Computed values

As measured, FeVSb (half-Heusler, F-43m) at ambient pressure has a thermal conductivity of 13 W/(m K) (298 K). PBEsol predicts that FeVSb in F-43m (under 4 GPa pressure) has a lowest ω_opt(Γ) (< 0 if imaginary) of 233.2 cm^-1, a lattice thermal conductivity at 300 K, averaged over x, y and z of 27.40 W/m-K and a κl,avg (300 K, no isotope scattering) of 27.73 W/m-K.